Simulation summary

With PET-OMat-S (machine-learned potential), we obtain for the (110) surface of IrCoAl2 (Fm-3m, #225) (8.3 Å thick film) a γ_surf of 1.94 J/m².
With GGA-PBEsol, we obtain for the (100) surface of ordered W0.5Mo0.5N (Pmm2, #25) (10.0 Å thick film) a γ_surf of 2.15 J/m².